Calculated properties

compound  symmetry  method  bulk elastic modulus [GPa]
CdHgSSe  P3m1  DFT (LDA)  63
Sn5Se6  C2/m, #12  DFT-HSE06  35
InHgCsCl6  P312, #149  PET-OMat-S (machine-learned potential)  13
In2RbCsO2  Cm, #8  DFT (LDA)  29